Calculated properties

At the r2SCAN+rVV10 level, the (31-42) surface of Ho7PtI12 [R-3] (ending in Ho over Ho5PtI12) shows a surface energy of 0.50 J/m2.

At the r2SCAN+rVV10 level, YAlC(010) [Cmcm, no. 63] (top layer Al, then YC) shows a surface energy of 1.82 J/m2.